First-principles data

1. monoclinic ordered Hf0.5Zr0.5O2 [P21]: r2SCAN energy of formation -3.75 eV per atom
2. rhombohedral CeBaF6 [R-3]: r2SCAN volume 15.3 Å³ per atom